Within RPBE on rescaled r2SCAN geometries, the bound Cl–vacancy pair, with the vacancy on the V site, in V2AlC (P6_3/mmc, #194) (3-fold V-coordinated Cl, one Al transferred from the Al to the V sublattice, relative to the defect-free host, chemical potentials from gaseous Cl2 and pure V) (remark: not checked against measurements) is found to have a solution energy without ZPE correction of 3.49 eV and an impurity solution energy after r2SCAN zero-point correction of 3.52 eV.

Within CCSD(T)//ωB97X-D3(BJ), the gas-phase addition WO2Cl2 + HCOOH → WO(HCOO)(OH)Cl2 (remark: not checked against measurements; part of the path wasn't followed, so the barrier may be higher; its basis overbinds saddles with such heavy atoms, so the barrier is probably too low) is found to have an enthalpy change at 298 K from the separated reactants to the singlet activated complex of step 1 of 2 of -23.7 kJ/mol.

(001)-oriented polar orthorhombic Hf0.5Zr0.5O2 (space group Pca2_1) between short-circuited oxygen-terminated RuO2(100) electrodes (8 cation planes thick, ordered alloy, rutile RuO2 strained to fit the film, abrupt single-domain model, polarization counted from cubic fluorite, with 1/2 O added and 1/2 H added for each outermost cation at its top interface, polarized away from the top interface, at the interface that the polarization points away from) was studied in r2SCAN+rVV10 (remark: not checked against measurements; the film became distorted at an interface; the film reconstructed here), where its areal density of contacts between hafnium in the film and ruthenium in the electrode equals 5.0 per nm², its shortest Hf(film)–Ru(electrode) distance equals 3.12 Å, its average length of interfacial contacts between Hf atoms of the film and Ru atoms of the electrode equals 3.53 Å, its areal density of contacts between zirconium in the film and ruthenium in the electrode equals 5.0 per nm², its shortest Zr(film)–Ru(electrode) distance equals 3.22 Å and its average length of interfacial contacts between Zr atoms of the film and Ru atoms of the electrode equals 3.38 Å.

Within r2SCAN on r2SCAN+rVV10 geometries, 2H-MoTe2 (P63/mmc) with Ta on 4.17% of the Mo sites (5.4×10²⁰ cm⁻³) (bulk layered crystal, periodic array of neutral dopants, at the undoped r2SCAN+rVV10 lattice, no spin-orbit coupling) (remark: the same calculation in HSE06 missed its lab check; the sampled k-points may miss some valleys) is found to have a hole optical effective mass (undoped host, same hole concentration, jellium background) of 1.25 m₀ and a bare plasma energy of the undoped host with the same number of holes in jellium of 0.772 eV.